Simulation summary

compound; symmetry; functional; result
LiMg2; R32; DFT (LDA); density of states N(E) averaged over approximately EF ± 0.2 eV 0.446 states/eV per atom
cubic ordered Mg2Si0.75Ge0.25; Pm-3m; DFT-PBE; "mass density 2.255 g/cc; ⟨dNN⟩ 2.758 Å; cell parameter a 6.372 Å; mean interatomic distance between silicon and its 8 nearest neighbouring atoms 2.757 Å; mean interatomic distance between germanium and its 8 nearest neighbouring atoms 2.767 Å"